First-principles data

RPBE//rev-vdW-DF2 run on the reaction RuO(PhEt)* → Ru(PhEt)* + O* on Ru(10-11), PhEt: ethylbenzene (remark: this method puts whole depositions too far uphill) finished: reaction energy relative to isolated adsorbed species, without coadsorbate interactions = -1.00 eV
hybrid DFT (HSE06) run on 4H-SiC (P63mc), Ge on Si's site next to a vacancy of C, 4H polytype, charge +1, spin 1/2, on the hexagonal site of Si and the quasi-cubic site of C, about Cs symmetry, nucleus: C with 4 Si at 1.86 to 1.89 Å, 1.86 Å from the atom with the most spin, mean of 2 alike finished: smallest-magnitude principal component of the carbon-13 HFC tensor = 12.5 MHz, intermediate-magnitude principal value of the ¹³C hyperfine tensor = 12.8 MHz, largest-magnitude principal value of the ¹³C hyperfine tensor = 20.2 MHz, core-polarization contribution to the ¹³C isotropic hyperfine coupling constant = -2.04 MHz